r2SCAN+SOC gives mobile electrons in orthorhombic CoCuS4Sn (Imma, no. 74) (remark: The undoped crystal's own electrons and holes change the coefficient by 10 μV/K or more up to 10¹⁹ per cm³ at 600 K and up to 10²⁰ at 900 K, and the second set's often at heavier doping and lower temperature too. Those values hang on the gap, and on giving electrons and holes the same relaxation time. r2SCAN usually makes a gap too narrow) a thermopower at 600 K for a doping level of 1e+18 cm⁻³ of -380 μV K⁻¹, a thermopower at 600 K for a doping level of 1e+19 cm⁻³ of -468 μV K⁻¹, a thermopower at 600 K for a doping level of 1e+20 cm⁻³ of -287 μV K⁻¹ and a thermopower at 600 K for a doping level of 1e+21 cm⁻³ of -122 μV K⁻¹.
r2SCAN+SOC predicts that hole carriers in rhombohedral BaF6Se (R-3m, no. 166) has a thermopower at 600 K for a doping level of 1e+18 cm⁻³ of 767 μV K⁻¹, a thermopower at 600 K for a doping level of 1e+19 cm⁻³ of 568 μV K⁻¹, a thermopower at 600 K for a doping level of 1e+20 cm⁻³ of 371 μV K⁻¹ and a thermopower at 600 K for a doping level of 1e+21 cm⁻³ of 180 μV K⁻¹.
HSE06+SOC predicts that hole carriers in orthorhombic Al2Cs2O10Si3 (Fdd2, no. 43) has a thermopower at 600 K for a doping level of 1e+18 cm⁻³ of 746 μV K⁻¹, a thermopower at 600 K for a doping level of 1e+19 cm⁻³ of 548 μV K⁻¹, a thermopower at 600 K for a doping level of 1e+20 cm⁻³ of 350 μV K⁻¹ and a thermopower at 600 K for a doping level of 1e+21 cm⁻³ of 153 μV K⁻¹.
HSE06+SOC predicts that hole carriers in triclinic B6Ba3O16Si2 (P-1, no. 2) (remark: The holes are so heavy that they may hop rather than move in bands, which the calculation assumes) has a thermopower at 600 K for a doping level of 1e+18 cm⁻³ of 810 μV K⁻¹, a thermopower at 600 K for a doping level of 1e+19 cm⁻³ of 611 μV K⁻¹, a thermopower at 600 K for a doping level of 1e+20 cm⁻³ of 413 μV K⁻¹ and a thermopower at 600 K for a doping level of 1e+21 cm⁻³ of 214 μV K⁻¹.
r2SCAN+SOC predicts that hole carriers in orthorhombic CaCrO4 (Cmcm, no. 63) has a thermopower at 600 K for a doping level of 1e+18 cm⁻³ of 769 μV K⁻¹, a thermopower at 600 K for a doping level of 1e+19 cm⁻³ of 571 μV K⁻¹, a thermopower at 600 K for a doping level of 1e+20 cm⁻³ of 373 μV K⁻¹ and a thermopower at 600 K for a doping level of 1e+21 cm⁻³ of 179 μV K⁻¹.
HSE06+SOC gives mobile electrons in orthorhombic Ag2S (Cmcm, no. 63) a thermopower at 600 K for a doping level of 1e+18 cm⁻³ of -503 μV K⁻¹, a thermopower at 600 K for a doping level of 1e+19 cm⁻³ of -308 μV K⁻¹, a thermopower at 600 K for a doping level of 1e+20 cm⁻³ of -143 μV K⁻¹ and a thermopower at 600 K for a doping level of 1e+21 cm⁻³ of -73 μV K⁻¹.
r2SCAN+SOC gives hole carriers in cubic Cl6Cs2KSm (Fm-3m, no. 225) a thermopower at 600 K for a doping level of 1e+18 cm⁻³ of 799 μV K⁻¹, a thermopower at 600 K for a doping level of 1e+19 cm⁻³ of 600 μV K⁻¹, a thermopower at 600 K for a doping level of 1e+20 cm⁻³ of 402 μV K⁻¹ and a thermopower at 600 K for a doping level of 1e+21 cm⁻³ of 202 μV K⁻¹.
r2SCAN+SOC gives mobile electrons in orthorhombic Ba2BiInS5 (Cmc2_1, no. 36) a thermopower at 600 K for a doping level of 1e+18 cm⁻³ of -640 μV K⁻¹, a thermopower at 600 K for a doping level of 1e+19 cm⁻³ of -441 μV K⁻¹, a thermopower at 600 K for a doping level of 1e+20 cm⁻³ of -244 μV K⁻¹ and a thermopower at 600 K for a doping level of 1e+21 cm⁻³ of -62 μV K⁻¹.
r2SCAN+SOC predicts that hole carriers in tetragonal AgAs2Ga3Se2 (P-4m2, no. 115) (remark: The undoped crystal's own electrons and holes change the coefficient by 10 μV/K or more up to 10¹⁸ per cm³ at 600 K and up to 10¹⁹ at 900 K, and the second set's often at heavier doping and lower temperature too. Those values, of which some even have their sign reversed, hang on the gap, and on giving electrons and holes the same relaxation time. r2SCAN usually makes a gap too narrow. HSE06 gives these bands a gap of 0.87 eV) has a thermopower at 600 K for a doping level of 1e+18 cm⁻³ of 248 μV K⁻¹, a thermopower at 600 K for a doping level of 1e+19 cm⁻³ of 433 μV K⁻¹, a thermopower at 600 K for a doping level of 1e+20 cm⁻³ of 255 μV K⁻¹ and a thermopower at 600 K for a doping level of 1e+21 cm⁻³ of 110 μV K⁻¹.
r2SCAN+SOC predicts that mobile electrons in rhombohedral BBe2F2KO3 (R-3c, no. 167) has a thermopower at 600 K for a doping level of 1e+18 cm⁻³ of -516 μV K⁻¹, a thermopower at 600 K for a doping level of 1e+19 cm⁻³ of -320 μV K⁻¹ and a thermopower at 600 K for a doping level of 1e+20 cm⁻³ of -142 μV K⁻¹.
HSE06+SOC gives holes in LaMg2TaN4 (Pmn21) a thermopower at 600 K for a doping level of 1e+18 cm⁻³ of 726 μV K⁻¹, a thermopower at 600 K for a doping level of 1e+19 cm⁻³ of 528 μV K⁻¹, a thermopower at 600 K for a doping level of 1e+20 cm⁻³ of 331 μV K⁻¹ and a thermopower at 600 K for a doping level of 1e+21 cm⁻³ of 152 μV K⁻¹.
r2SCAN+SOC gives mobile electrons in orthorhombic N4Ti2Zr (Cmcm, no. 63) (remark: The undoped crystal's own electrons and holes change the coefficient by 10 μV/K or more up to 10²⁰ per cm³ at 300 K, up to 10²¹ at 600 K and up to 10²¹ at 900 K, and the second set's often at heavier doping and lower temperature too. Those values, of which some even have their sign reversed, hang on the overlap, and on giving electrons and holes the same relaxation time. r2SCAN can close a real gap. HSE06 gives these bands no gap) a thermopower at 600 K for a doping level of 1e+18 cm⁻³ of 3 μV K⁻¹, a thermopower at 600 K for a doping level of 1e+19 cm⁻³ of 3 μV K⁻¹, a thermopower at 600 K for a doping level of 1e+20 cm⁻³ of 1 μV K⁻¹ and a thermopower at 600 K for a doping level of 1e+21 cm⁻³ of -29 μV K⁻¹.
HSE06+SOC gives mobile electrons in monoclinic AsInSe3 (C2/m, no. 12) a thermopower at 600 K for a doping level of 1e+18 cm⁻³ of -513 μV K⁻¹, a thermopower at 600 K for a doping level of 1e+19 cm⁻³ of -317 μV K⁻¹ and a thermopower at 600 K for a doping level of 1e+20 cm⁻³ of -141 μV K⁻¹.
r2SCAN+SOC predicts that mobile electrons in low-cristobalite GaO4P has a thermopower at 600 K for a doping level of 1e+18 cm⁻³ of -501 μV K⁻¹, a thermopower at 600 K for a doping level of 1e+19 cm⁻³ of -306 μV K⁻¹ and a thermopower at 600 K for a doping level of 1e+20 cm⁻³ of -130 μV K⁻¹.
r2SCAN+U+SOC gives hole carriers in orthorhombic CoO3Y (remark: The holes are so heavy that they may hop rather than move in bands, which the calculation assumes) a thermopower at 600 K for a doping level of 1e+18 cm⁻³ of 896 μV K⁻¹, a thermopower at 600 K for a doping level of 1e+19 cm⁻³ of 698 μV K⁻¹, a thermopower at 600 K for a doping level of 1e+20 cm⁻³ of 500 μV K⁻¹ and a thermopower at 600 K for a doping level of 1e+21 cm⁻³ of 301 μV K⁻¹.
HSE06+SOC predicts that electrons in antiperovskite Sc3AlC (Pm-3m) has a thermopower at 600 K for a doping level of 1e+18 cm⁻³ of -34 μV K⁻¹, a thermopower at 600 K for a doping level of 1e+19 cm⁻³ of -35 μV K⁻¹, a thermopower at 600 K for a doping level of 1e+20 cm⁻³ of -42 μV K⁻¹ and a thermopower at 600 K for a doping level of 1e+21 cm⁻³ of -45 μV K⁻¹.
HSE06+SOC predicts that mobile electrons in orthorhombic Sc2Se2Te (Immm, no. 71) has a thermopower at 600 K for a doping level of 1e+18 cm⁻³ of -629 μV K⁻¹, a thermopower at 600 K for a doping level of 1e+19 cm⁻³ of -432 μV K⁻¹, a thermopower at 600 K for a doping level of 1e+20 cm⁻³ of -243 μV K⁻¹ and a thermopower at 600 K for a doping level of 1e+21 cm⁻³ of -86 μV K⁻¹.
r2SCAN+SOC predicts that hole carriers in cubic Cu3TaTe4 (P-43m, no. 215) (remark: The undoped crystal's own electrons and holes change the coefficient by 10 μV/K or more up to 10¹⁸ per cm³ at 900 K, and the second set's often at heavier doping and lower temperature too. Those values hang on the gap, and on giving electrons and holes the same relaxation time. r2SCAN usually makes a gap too narrow. HSE06 gives these bands a gap of 1.58 eV) has a thermopower at 600 K for a doping level of 1e+18 cm⁻³ of 563 μV K⁻¹, a thermopower at 600 K for a doping level of 1e+19 cm⁻³ of 366 μV K⁻¹, a thermopower at 600 K for a doping level of 1e+20 cm⁻³ of 188 μV K⁻¹ and a thermopower at 600 K for a doping level of 1e+21 cm⁻³ of 91 μV K⁻¹.
HSE06+SOC gives mobile electrons in monoclinic K2S3Ti (C2/c, no. 15) a thermopower at 600 K for a doping level of 1e+18 cm⁻³ of -687 μV K⁻¹, a thermopower at 600 K for a doping level of 1e+19 cm⁻³ of -489 μV K⁻¹, a thermopower at 600 K for a doping level of 1e+20 cm⁻³ of -291 μV K⁻¹ and a thermopower at 600 K for a doping level of 1e+21 cm⁻³ of -90 μV K⁻¹.
HSE06+SOC gives electrons in BaAuSe3 (P21/m) a thermopower at 600 K for a doping level of 1e+18 cm⁻³ of -1 μV K⁻¹, a thermopower at 600 K for a doping level of 1e+19 cm⁻³ of -1 μV K⁻¹, a thermopower at 600 K for a doping level of 1e+20 cm⁻³ of 0 μV K⁻¹ and a thermopower at 600 K for a doping level of 1e+21 cm⁻³ of 3 μV K⁻¹.
r2SCAN+SOC predicts that mobile electrons in trigonal BaCa2Te3 (P-3m1, no. 164) has a thermopower at 600 K for a doping level of 1e+18 cm⁻³ of -579 μV K⁻¹, a thermopower at 600 K for a doping level of 1e+19 cm⁻³ of -382 μV K⁻¹, a thermopower at 600 K for a doping level of 1e+20 cm⁻³ of -193 μV K⁻¹ and a thermopower at 600 K for a doping level of 1e+21 cm⁻³ of -56 μV K⁻¹.
HSE06+SOC predicts that hole carriers in tetragonal In2S3 (I4_1md, no. 109) has a thermopower at 600 K for a doping level of 1e+18 cm⁻³ of 703 μV K⁻¹, a thermopower at 600 K for a doping level of 1e+19 cm⁻³ of 505 μV K⁻¹, a thermopower at 600 K for a doping level of 1e+20 cm⁻³ of 310 μV K⁻¹ and a thermopower at 600 K for a doping level of 1e+21 cm⁻³ of 128 μV K⁻¹.
HSE06+SOC gives mobile electrons in orthorhombic Al2O4Sr (Ama2, no. 40) a thermopower at 600 K for a doping level of 1e+18 cm⁻³ of -480 μV K⁻¹, a thermopower at 600 K for a doping level of 1e+19 cm⁻³ of -285 μV K⁻¹ and a thermopower at 600 K for a doping level of 1e+20 cm⁻³ of -114 μV K⁻¹.
HSE06+SOC predicts that electrons in zinc-blende CdTe (F-43m) has a thermopower at 600 K for a doping level of 1e+18 cm⁻³ of -292 μV K⁻¹ and a thermopower at 600 K for a doping level of 1e+19 cm⁻³ of -123 μV K⁻¹.
HSE06+SOC predicts that electrons in AlGeSe (R-3m) has a thermopower at 600 K for a doping level of 1e+18 cm⁻³ of -637 μV K⁻¹, a thermopower at 600 K for a doping level of 1e+19 cm⁻³ of -439 μV K⁻¹, a thermopower at 600 K for a doping level of 1e+20 cm⁻³ of -245 μV K⁻¹ and a thermopower at 600 K for a doping level of 1e+21 cm⁻³ of -88 μV K⁻¹.
HSE06+SOC predicts that hole carriers in orthorhombic HNaO4SiZn (P2_12_12_1, no. 19) has a thermopower at 600 K for a doping level of 1e+18 cm⁻³ of 788 μV K⁻¹, a thermopower at 600 K for a doping level of 1e+19 cm⁻³ of 590 μV K⁻¹, a thermopower at 600 K for a doping level of 1e+20 cm⁻³ of 392 μV K⁻¹ and a thermopower at 600 K for a doping level of 1e+21 cm⁻³ of 197 μV K⁻¹.
HSE06+SOC gives holes in Ba3In2O6 (I4/mmm) a thermopower at 600 K for a doping level of 1e+18 cm⁻³ of 641 μV K⁻¹, a thermopower at 600 K for a doping level of 1e+19 cm⁻³ of 443 μV K⁻¹, a thermopower at 600 K for a doping level of 1e+20 cm⁻³ of 247 μV K⁻¹ and a thermopower at 600 K for a doping level of 1e+21 cm⁻³ of 73 μV K⁻¹.
HSE06+SOC predicts that hole carriers in orthorhombic Al2F2O4Si (Pnma, no. 62) has a thermopower at 600 K for a doping level of 1e+18 cm⁻³ of 724 μV K⁻¹, a thermopower at 600 K for a doping level of 1e+19 cm⁻³ of 526 μV K⁻¹, a thermopower at 600 K for a doping level of 1e+20 cm⁻³ of 329 μV K⁻¹ and a thermopower at 600 K for a doping level of 1e+21 cm⁻³ of 144 μV K⁻¹.
r2SCAN+SOC gives hole carriers in orthorhombic In2O5Ti (Pnma, no. 62) (remark: The holes are so heavy that they may hop rather than move in bands, which the calculation assumes) a thermopower at 600 K for a doping level of 1e+18 cm⁻³ of 862 μV K⁻¹, a thermopower at 600 K for a doping level of 1e+19 cm⁻³ of 664 μV K⁻¹, a thermopower at 600 K for a doping level of 1e+20 cm⁻³ of 466 μV K⁻¹ and a thermopower at 600 K for a doping level of 1e+21 cm⁻³ of 269 μV K⁻¹.
r2SCAN+SOC predicts that hole carriers in tetragonal Al2O6Sr3 (I4/mmm, no. 139) has a thermopower at 600 K for a doping level of 1e+18 cm⁻³ of 642 μV K⁻¹, a thermopower at 600 K for a doping level of 1e+19 cm⁻³ of 445 μV K⁻¹, a thermopower at 600 K for a doping level of 1e+20 cm⁻³ of 251 μV K⁻¹ and a thermopower at 600 K for a doping level of 1e+21 cm⁻³ of 92 μV K⁻¹.
HSE06+SOC gives hole carriers in hexagonal BaH3NaPd (P6_3/mmc, no. 194) a thermopower at 600 K for a doping level of 1e+18 cm⁻³ of 648 μV K⁻¹, a thermopower at 600 K for a doping level of 1e+19 cm⁻³ of 450 μV K⁻¹, a thermopower at 600 K for a doping level of 1e+20 cm⁻³ of 255 μV K⁻¹ and a thermopower at 600 K for a doping level of 1e+21 cm⁻³ of 88 μV K⁻¹.
r2SCAN+SOC gives mobile electrons in ordered inverse spinel Mg2O4Sn (P4_122, no. 91) a thermopower at 600 K for a doping level of 1e+18 cm⁻³ of -448 μV K⁻¹, a thermopower at 600 K for a doping level of 1e+19 cm⁻³ of -254 μV K⁻¹ and a thermopower at 600 K for a doping level of 1e+20 cm⁻³ of -94 μV K⁻¹.